Calculated properties

Q: What does r2SCANh give for K₂CuBr₃ (Pnma)?
A: The theoretical largest energy gap near the Fermi level is 3.299 eV and the theoretical ε(lowest unoccupied) − ε(highest occupied) is 3.299 eV.